Calculated properties

According to transition-state theory on optB88-vdW//r2SCAN+rVV10 (no better than guessing on published processes), the initial uptake of bis(ethylcyclopentadienyl)ruthenium with no inhibitor on bare Ru(10-10) surface versus a methylated amorphous SiO2 surface used to model SiOCH, with 2.8 Si-CH3 and 1.4 OH per nm² (precursor partial pressure 10 Pa) (remark: r2SCAN+rVV10 missed its lab check on sticking probabilities; first steps on ideal surfaces, not a film's selectivity; one patch of a glass that a learned potential made; the slab may have a lower form; this approach missed its lab check on selectivity; uptake on Ru(10-10) may be too high; uptake on SiOCH may be too high) has a log10 of the uptake rate on Ru(10-10) over that on SiOCH (250 °C) of 14.7 and a log10 of the uptake rate on Ru(10-10) over that on SiOCH (350 °C) of 12.4.